{"compound": "LuVO4 (lutetium vanadate)", "space_group": "P2/c", "method": "EV93", "average ε∞": 5.797, "directionally averaged long-wavelength refractive index": 2.408}
{"compound": "Rb2ZnCdOSe2", "space_group": "Cm", "method": "r2SCAN", "average ε∞": 4.447, "directionally averaged long-wavelength refractive index": 2.109}
{"compound": "Nb2KCsO6", "space_group": "R3m", "method": "r2SCAN+D3(BJ)-ATM", "average ε∞": 4.659, "directionally averaged long-wavelength refractive index": 2.159, "signed birefringence (nε − nω)": -0.150}
{"compound": "KTaF6 (potassium hexafluorotantalate(V))", "space_group": "R-3", "method": "LDA", "average ε∞": 1.739, "directionally averaged long-wavelength refractive index": 1.319, "signed birefringence (nε − nω)": 0.000}
{"compound": "BiLaBa2O6", "space_group": "R-3", "method": "LDA", "average ε∞": 4.930, "directionally averaged long-wavelength refractive index": 2.220, "signed birefringence (nε − nω)": -0.041}
{"compound": "HfSi3C4", "space_group": "P-4m2", "method": "AK13", "average ε∞": 8.060, "directionally averaged long-wavelength refractive index": 2.839}
{"compound": "ThCa2S4", "space_group": "Cmmm", "method": "r2SCAN", "average ε∞": 4.505, "directionally averaged long-wavelength refractive index": 2.122}
{"compound": "K6PbGeSe6", "space_group": "Cm", "method": "PBEsol", "average ε∞": 5.196, "directionally averaged long-wavelength refractive index": 2.279}